Computed values

At the DFT-PBEsol level, Bi2AuAgSr2 in P-4m2 shows a density of states N(E) averaged over approximately EF ± 0.2 eV of 0.094 states/eV per atom, a modulus of rigidity (Hill average) of 21.01 GPa, an E_Hill of 55.03 GPa, an elastic constant C11 of 75.25 GPa, an elastic constant C12 of 37.74 GPa and an elastic constant C13 of 31.44 GPa. According to hybrid DFT (HSE06), La4IrRh3Au2 in Cm (+0.75% uniaxial strain along [100]) has a volume of 23.3 Å3/atom. According to DFT (r2SCAN), NbZr3CN3 in Amm2 has a density of states N(E) averaged over approximately EF ± 0.2 eV of 0.310 states/eV per atom, a modulus of rigidity (Hill average) of 167.3 GPa, an E_Hill of 414.3 GPa, a Hill-averaged Poisson ratio of 0.238, a polycrystalline longitudinal elastic wave velocity vl of 8.163 km s⁻¹ and a transverse sound velocity vt of the polycrystalline aggregate of 4.785 km s⁻¹. At the MACE-MPA-0 (machine-learned potential) level, Ir7Ni2 in P-31m shows a bulk modulus of 353 GPa. According to DFT (r2SCAN), FeRh4ZnSn2 in P4/mmm (remark: not the ground state) has a magnetic moment of 0.52 Bohr magnetons per atom. At the DFT-PBEsol level, AgRb5O2Te in P4/mmm shows a heat of formation of -1.00 eV per atom. According to HISS, InSe2 in P-3m1 has a calculated band gap of 0.00 eV. At the LDA+U level, ordered MgMnS1.5Te0.5 in Cm (spins 120° spiral) shows a largest local spin magnetic moment μ_spin of 4.231 Bohr magnetons and an E − E(FM start) of -75.56 meV per Mn atom. At the DFT (r2SCAN) level, ordered Mg0.8Zn0.2Se0.4Te0.6 in Cm shows a heat of formation of -1.07 eV per atom. At the PET-MAD-S 1.6+D3(BJ) (machine-learned potential) level, Ga4HgAs4Se in R3m (+2.4% uniaxial strain along [1-100]) shows a strain energy per atom of 3.657 meV atom⁻¹ and a uniaxial stress (tension positive) of 2.098 GPa. At the hybrid DFT (HSE06) level, CuCoMg2N2 in Pmmm shows a magnetic moment of 0.00 Bohr magnetons per atom. According to DFT (LDA), ZnRbCO3F in P-6m2 has an electron effective mass m* of 0.37 mₑ. At the PBEsol+SOC level, Pb2Al3MnY3 in P-62m shows a density of states N(E) averaged over approximately EF ± 0.2 eV of 0.695 states/eV per atom, a largest local spin magnetic moment μ_spin of 2.085 Bohr magnetons and a maximum on-site orbital magnetic moment (absolute value) of 0.044 Bohr magnetons. At the hybrid DFT (HSE06) level, K2In2S3Te in C2 shows a minimum first-shell coordination distance d_min of Te of 2.796 Å and a longest Te–neighbour distance in the first coordination sphere of 2.796 Å. At the DFT-PBEsol level, Tl4MnSnF12 in R-3m (-1% biaxial strain in the (0001) plane) (remark: doubtful) shows an electron effective mass m* of 7.86 mₑ. At the EAM (force field) level, Ta3Pd2 in I4/mmm (-3% biaxial strain in the (100) plane) shows a volume of 17.0 Å3/atom. According to DFT-PBEsol, GaFe4Co8Si3 in Pm-3m has a density of states N(E) averaged over approximately EF ± 0.4 eV of 1.057 states/eV per atom, a spin polarization near EF of -65.75 % and a largest local spin magnetic moment μ_spin of 2.716 Bohr magnetons. At the DFT (r2SCAN) level, Ta2HfC in Cmmm (Cmmm order with 44% unlike pairs) shows a density of states N(E) averaged over approximately EF ± 0.4 eV of 0.465 states/eV per atom and an energy relative to the Cmmm ordering with 67% unlike pairs of 141.8 meV atom⁻¹. At the HSE06+D3(BJ) level, mercury sulfide in P63/mmc shows a density of states N(E) averaged over approximately EF ± 0.2 eV of 0.124 states/eV per atom and a total energy with respect to the P3221 structure of 228.6 meV atom⁻¹. According to PBE0, ordered Hf0.25Ti0.75O2 in Cm (-1% biaxial strain in the (100) plane) has a calculated band gap of 4.57 eV. According to DFT (r2SCAN), Pt3Mn4 in R3 (at 15 GPa) (remark: not the ground state) has a density of states N(E) averaged over approximately EF ± 0.2 eV of 0.631 states/eV per atom, a spin polarization near EF of -24.76 % and a largest local spin magnetic moment μ_spin of 3.912 Bohr magnetons. At the DFT-PBEsol level, Sn4CuAg2Ni in C2/m shows a bulk modulus of 88 GPa. At the SOGGA level, Pt8Co3 in C2/m shows a density of states N(E) averaged over approximately EF ± 0.4 eV of 1.185 states/eV per atom, a spin polarization near EF of -35.19 % and a largest local spin magnetic moment μ_spin of 1.977 Bohr magnetons. At the DFT-PBEsol level, MnCuSr2O3Se in P4/nmm shows a volume of 14.9 Å3/atom. At the DFT (r2SCAN) level, Ti2ZnGa3 in Cmmm (-1.5% uniaxial strain along [100], other dimensions held) shows a density of states N(E) averaged over approximately EF ± 0.2 eV of 0.397 states/eV per atom, a strain energy per atom of 2.423 meV atom⁻¹ and a uniaxial stress (tension positive) of -3.437 GPa. According to GW (G0W0@PBEsol), YCaNa3Te4 in P-43m has a calculated band gap of 3.54 eV. At the DFT-PBEsol level, CoTiSi in F-43m shows a bulk modulus of 174 GPa. According to DFT-PBEsol, Ga2CS in I-42d has a directionally averaged hole effective mass (harmonic mean) of 0.323 mₑ, a modulus of rigidity (Hill average) of 66.58 GPa, an E_Hill of 166.8 GPa, an elastic constant C11 of 173.4 GPa and an elastic constant C12 of 78.20 GPa. According to DFT-PBEsol, ordered Cs2Mg0.5Cd0.5Sn in C2/m (C2/m order with 100% unlike pairs) has a volume of 44.7 Å3/atom. According to DFT (r2SCAN), vanadium(III) bromide in C2/m (spins ferromagnetic) (remark: doubtful: it includes the strain energy of another functional's geometry) has a heat of formation of -1.30 eV per atom. As measured, VBr3 (R-3) has a formation enthalpy of -447.9 kJ/mol (298 K). At the hybrid DFT (HSE06) level, Ba4SbBr5 in C2/m shows a volume of 41.1 Å3/atom. According to DFT-PBEsol, PtPd5As in P4/mmm has a density of states N(E) averaged over approximately EF ± 0.2 eV of 0.707 states/eV per atom.